Calculated properties

Hf5Sb3N in P63/mcm by r²SCAN => density 12.36 g/cm³, energy above competing phases 79 meV/atom, cohesive energy 5.72 eV/atom, states at Fermi level 0.58 per eV per atom
Hg$_{2}$BeTe$_{3}$ in Imm2, #44 by r²SCAN => density 7.18 g/cm³, energy above competing phases 31 meV/atom, cohesive energy 2.18 eV/atom
Ga$_{2}$Al$_{2}$Sb$_{2}$O$_{9}$ in Pbam, #55 by r2SCAN+U => density 5.30 g/cm³, energy above competing phases -2 meV/atom
Hf$_{2}$CuAl$_{3}$ in R$\bar{3}$m, #166 by r²SCAN => density 8.46 g/cm³, energy above competing phases -25 meV/atom, cohesive energy 5.07 eV/atom, states at Fermi level 0.58 per eV per atom
Mg$_{2}$CoNb$_{2}$O$_{8}$ in C2/c, #15 by r²SCAN => density 4.89 g/cm³, energy above competing phases 36 meV/atom, cohesive energy 6.05 eV/atom
Mn3Fe3Ga2 in P-4m2 by r²SCAN => density 7.50 g/cm³, energy above competing phases 47 meV/atom, cohesive energy 3.77 eV/atom, states at Fermi level 0.48 per eV per atom
NbSe5 in C2/m, no spin by rev-vdW-DF2 => density 5.75 g/cm³, states at Fermi level 0.359 per eV per atom
I-Cu$_{2}$WS$_{4}$ in I$\bar{4}$2m, #121 by r2SCAN+D4 => density 4.91 g/cm³, energy above competing phases 29 meV/atom
calcite-type ZnCO$_{3}$ by r²SCAN => density 4.46 g/cm³, energy above competing phases -100 meV/atom, cohesive energy 5.10 eV/atom [experiment: density = 4.43 g/cm³ (smithsonite, X-ray density)]
ordered CdSn$_{0.5}$Ge$_{0.5}$P$_{2}$ in I$\bar{4}$, #82 by r²SCAN => density 4.68 g/cm³, energy above competing phases 3 meV/atom, cohesive energy 3.02 eV/atom
Mn$_{3}$OF$_{5}$ in Cmmm, #65 by r²SCAN => density 4.13 g/cm³, energy above competing phases 28 meV/atom, cohesive energy 4.60 eV/atom
Sc$_{2}$O in R$\bar{3}$m, #166 by r2SCAN+rVV10 => density 3.80 g/cm³, energy above competing phases 96 meV/atom, cohesive energy 5.85 eV/atom, states at Fermi level 0.79 per eV per atom